Within LDA, Si on the P site (next to 4 Al) in Al$_3$In$_3$P$_2$As$_4$ (P3m1, No. 156) (1 in every 6 substituted) (remark: doubtful) is found to have a net spin magnetic moment per cell of 0.113 μB and a largest atomic spin magnetic moment of 0.026 μB. Within PBEsol+DMFT, Ru$_2$SrGe$_2$ (I4/mmm, No. 139) is found to have a highest long-lived on-site d-electron moment in the paramagnetic (PM) phase of 0.083 μB, a largest unscreened (instantaneous) d-shell local moment of 1.438 μB and a mass enhancement factor of 1.119. Ta16AlGa (C2/m) was studied in GGA-PBEsol, where its formation energy from the elements equals -0.03 eV/atom. Within GGA-PBEsol, Nb$_2$Ti$_2$C$_3$N (R$\bar{3}$m, No. 166) is found to have a mean atomic volume of 10.3 Å³ per atom. AgTeCl$_6$ (Fm$\bar{3}$m, No. 225) was studied in HSE (remark: doubtful: it includes the strain energy of another functional's geometry), where its formation energy from the elements equals -0.43 eV/atom. Within SevenNet-l3i5 (machine-learned potential), Ti3Co2Cu (P-3m1) is found to have a Voigt–Reuss–Hill shear modulus of 24.93 GPa, a Hill Young's modulus E$_H$ of 70.58 GPa, an elastic tensor component C$_{11}$ of 168.9 GPa, an elastic tensor component C$_{12}$ of 127.6 GPa, an elastic tensor component C$_{13}$ of 115.1 GPa and an elastic tensor component C$_{33}$ of 207.1 GPa. The (001) surface of TiW2 (I4/mmm) (14.2 Å film) was studied in WC, where its work function φ equals 4.16 eV. Within LDA, CuAg$_6$(11$\bar{2}$0) (R$\bar{3}$, No. 148) (11.2 Å slab) is found to have a density of states N(E) averaged over approximately E$_F$ ± 0.2 eV of 0.298 states/eV per atom. Within HSE, a neutral Li-site vacancy (next to 6 Cl) in ordered LiCl$_{0.75}$Br$_{0.25}$ (Pm$\bar{3}$m, No. 221) (32-atom supercell, elemental reference states) (remark: doubtful: it includes the strain energy of another functional's geometry) is found to have a defect formation energy of 5.53 eV. Within r²SCAN, Mn$_2$SrF$_6$(10$\bar{1}$1) (P$\bar{3}$1m, No. 162) (7.0 Å slab) is found to have a net spin moment of 1.11 Bohr magnetons per atom. Zr4NbN4 (I4/m) was studied in r²SCAN, where its formation energy from the elements equals -1.69 eV/atom. Within HSE12s, a (110)-oriented slab of Fe$_2$WV (t ≈ 8 Å, outermost Fe atoms replaced with Ni) is found to have a calculated bandgap of 0.00 eV. The (100) surface of TiTa2Ge2 (P4/mbm) (13.4 Å film) was studied in r²SCAN, where its surface formation energy equals 2.52 J/m^2. Within r²SCAN, Y substituting for Hf (6-fold site) in Hf3Ni4Si4 (Immm) (1 in 9) is found to have a ΔE$_{sub}$ of 0.01 eV. SnLaMg(100) (I4/mmm, No. 139) (6.8 Å slab) was studied in HSE, where its calculated bandgap equals 0.00 eV. Within r²SCAN, Sn$_2$Cu$_2$InYS$_6$ (C2, No. 5) is found to have a strong optical absorption onset E$_{onset}$ at 10 μm⁻¹ of 1.854 eV, a reflectivity R(λ = 589 nm) of 32.87 %, a refractive index at a wavelength of 589 nm of 3.497, a 589 nm extinction coefficient of 0.783, a refractive index at a wavelength of 193 nm of 1.851 and a 193 nm extinction coefficient of 2.042.